compound  symmetry  theory  La 5d electron count per atom (filled states)  mean energy of the filled lanthanum 5d states measured from the Fermi level [eV]  La 4f electron count per atom (filled states)  mean energy of the filled lanthanum 4f states measured from the Fermi level [eV]  Pt 5d electron count per atom (filled states)  mean energy of the filled platinum 5d states measured from the Fermi level [eV]
intermetallic LaPt6Ga4  P-6m2  r2SCAN  2.1  -3.12  0.2  -2.33  9.0  -3.57